Simulation summary

Compound & Symmetry & System & Method & Remark & Result \\
\hline
CaGa$_{3}$Al & I4mm, no. 107 & (100) slab, 10.8 Å thick film & PBEsol & - & density of states within about 0.2 eV of the Fermi energy 0.346 states/eV per atom \\
CoPd$_{3}$ & I4/mmm, no. 139 & (100) slab, 5.7 Å thick film & PBEsol & - & surface energy per unit area 2.06 J m-2 \\
Cs$_{2}$VF$_{4}$ & I4/mmm, no. 139 & - & vdW-DF-C09 & not the ground state & net magnetic moment μ 0.43 μ_B/atom \\
Y4AgIn & P4/mmm & Pt substituting for Ag, 1 in 4 & HSEsol & - & density of states within about 0.4 eV of the Fermi energy 0.932 states/eV per atom \\